First-principles data

| Formula | Symmetry | System | Theory | Remark | Step-induced dipole moment μ per edge repeat (μ > 0 lowers the work function) [D] |
|---|---|---|---|---|---|
| Co | P63/mmc | [0001] step on the (10-10) surface, monolayer-high step on the unreconstructed (6-1-50) vicinal surface, 13.5 Å wide terraces with closely spaced top two planes, edge termination second lowest in PBEsol energy, with 5-fold coordinated Co as its least coordinated atom | RPBE on rescaled PBEsol geometries | such dipoles came out smaller than the few measured ones | 0.326 |